Computed values

amorphous HfO2 surface with an OH density of 6.7 nm⁻², HfCl4 adsorbed on a full inhibitor layer of methanethiol (bound by MeSH + OH* → CH3S* + H2O; 3.3 per nm²), 1.19 nm² cell by optB88-vdW//r2SCAN+rVV10 (remark: not checked against measurements; includes a rearrangement of the surface; one patch of a glass that a learned potential made) → adsorption energy of the intact molecule, negative when bound -1.50 eV
clean (0001) surface of ruthenium, reaction HfCl4 → HfCl3* + Cl* at a full inhibitor layer of p-toluidine (bound by toluidine → C7H8N* + ½ H2; 1.9 per nm²), 1.57 nm² cell by optB88-vdW//r2SCAN+rVV10 (remark: not checked against measurements; the inhibitors move aside, over an unknown barrier) → ΔE_r for forming the adsorbed products from the non-interacting reactants -1.41 eV